Computed values

SevenNet-l3i5 (machine-learned potential) predicts that trigonal InGaAsSb in P3m1 has a bulk modulus of 42 GPa.
GGA-PBEsol gives tetragonal SnMoO4 in I4_1md (remark: not the ground state) a bulk modulus of 217 GPa.
PET-OMat-S (machine-learned potential) predicts that VRu4Ge3 in I4/mmm has a bulk modulus of 213 GPa.
GGA-PBEsol gives tetragonal Rb2NaHgF6 in I4/m a bulk modulus of 37 GPa.
r²SCAN gives monoclinic In3Ga3AsP5 in Pm a bulk modulus of 68 GPa.
GGA-PBEsol predicts that tetragonal Mg2PdBi in P4/mmm has a bulk modulus of 66 GPa.
GGA-PBEsol gives rhombohedral Sc4Sb3AsO12 in R3m a bulk modulus of 87 GPa.
EAM (force field) predicts that Ti3Mo in Imma (remark: doubtful) has a bulk modulus of 136 GPa.
HISS gives LiSc2BiO6 in R3 a bulk modulus of 119 GPa.
GGA-PBEsol predicts that RbKAg2Cl6 in P-1 has a bulk modulus of 14 GPa.
GGA-PBEsol predicts that RuNiSi in Pnma has a bulk modulus of 261 GPa.
GGA-PBEsol predicts that trigonal ScTlGeCl6 in P312 has a bulk modulus of 19 GPa.
Stillinger-Weber (force field) gives monoclinic Cd6Zn4Se2Te5S3 in Pm a bulk modulus of 59 GPa.
GGA-PBEsol predicts that tetragonal Y5Ag in P4/mmm has a bulk modulus of 47 GPa.
PET-OMat-S (machine-learned potential) gives W2Ru6SiGe3 in I4mm a bulk modulus of 244 GPa.
r²SCAN predicts that hexagonal Zr3CoNi2Al3 in P-62m has a bulk modulus of 149 GPa.
PET-OMat-S (machine-learned potential) predicts that monoclinic Sr2Ca2SiGe3N4 in Pm has a bulk modulus of 72 GPa.
MACE-MPA-0 (machine-learned potential) gives orthorhombic TiNiCuAl in Imm2 a bulk modulus of 150 GPa.
GGA-PBEsol gives LaPt4 in I4/mmm a bulk modulus of 170 GPa.
GFN1-xTB (tight binding) gives orthorhombic Al3GaP3Sb in Amm2 a bulk modulus of 70 GPa.
GGA-PBEsol predicts that Pb3ZnSTe2Se in Pm has a bulk modulus of 32 GPa.
GGA-PBEsol predicts that tetragonal Sc3AuIn2 in P4/mmm has a bulk modulus of 82 GPa.
GGA-PBEsol gives rhombohedral ZrPtNi3Pd in R3m a bulk modulus of 219 GPa.
PET-MAD-S 1.6 (machine-learned potential) gives monoclinic Ti2Nb3MoSi2 in C2 a bulk modulus of 152 GPa.
PET-MAD-S 1.6 (machine-learned potential) gives orthorhombic Ti3MoIr2 in Cmmm a bulk modulus of 186 GPa.
r²SCAN gives monoclinic Zr2PtGe2 in C2/m a bulk modulus of 155 GPa.
rigid-ion Morse (force field) gives LiNbO3-type zinc tin trioxide in R3c a bulk modulus of 180 GPa.
GGA-PBEsol predicts that LaRuNiAs2 in P4/nmm has a bulk modulus of 145 GPa.
SevenNet-0 (machine-learned potential) gives tetragonal SrCaZn2Cl8 in I-4 a bulk modulus of 33 GPa.
r²SCAN gives AlBPSb in P3m1 a bulk modulus of 93 GPa.
GGA-PBEsol gives trigonal Zr3C2N in P-3m1 a bulk modulus of 246 GPa.
r²SCAN predicts that orthorhombic BeSiP2 in Pmn2_1 has a bulk modulus of 96 GPa.